First-principles data

* CuBaF6 [P-1]: r2SCAN largest on-site spin moment (sphere-integrated) 0.55 μB
* AgFe4Zr5 [P4/mmm]: r2SCAN largest on-site spin moment (sphere-integrated) 1.71 μB
* Ga4Co2Y3 [C2/m]: r2SCAN largest on-site spin moment (sphere-integrated) 1.51 μB
* CrNaK2H6 [Fm-3m]: r2SCAN largest on-site spin moment (sphere-integrated) 2.18 μB
* CrPdF6 [P-1]: r2SCAN+U largest on-site spin moment (sphere-integrated) 2.29 μB
* Sc2CrMn3 [P63/mmc]: r2SCAN largest on-site spin moment (sphere-integrated) 3.51 μB, E(best non-AM order) − E(best AM order) -246 meV per magnetic atom
* IrSr2BaO6 [P21/c]: r2SCAN largest on-site spin moment (sphere-integrated) 1.19 μB, E(best non-AM order) − E(best AM order) -6.5 meV per magnetic atom
* Pd5CrSb [P4/mmm]: r2SCAN largest on-site spin moment (sphere-integrated) 3.53 μB
* FeCaSi3 [I4mm]: r2SCAN largest on-site spin moment (sphere-integrated) 0.87 μB
* spinel Fe2ZnO4 [Fd-3m]: r2SCAN+U largest on-site spin moment (sphere-integrated) 4.01 μB, E(best non-AM order) − E(best AM order) -15 meV per magnetic atom; vs experiment: ordered moment = 4 μB (spinel, for Fe, extrapolated to 0 K)
* VGaI4 [P2/m]: r2SCAN+U+rVV10 largest on-site spin moment (sphere-integrated) 2.60 μB
* MgMnRh4Al2 [P4/mmm]: r2SCAN largest on-site spin moment (sphere-integrated) 3.82 μB